Computed values

Crystal & Space group & System & Method & Remark & Result \\
\hline
rhombohedral TaBiBa$_2$O$_6$ & - & Mg$_{Bi}$, 1 in 4 & r2SCAN+rVV10 & doubtful & substitution energy -2.98 eV \\
Sc3Ru2Pt & P-3m1 & - & r2SCAN+SOC & - & density of states within about 0.4 eV of the Fermi level 0.391 states/eV per atom \\
CuPrSb$_2$(100) & P4/nmm & 4.3 Å film & PBEsol & - & mean distance to the nearest neighbour 2.758 Å; distance between the film's outermost nuclei 3.214 Å; shortest distance between two atoms 2.569 Å \\
CaZn2Si2 & I4/mmm & Al substituting for Si, 1 in 10 & r²SCAN & - & density of states within about 0.4 eV of the Fermi level 0.174 states/eV per atom \\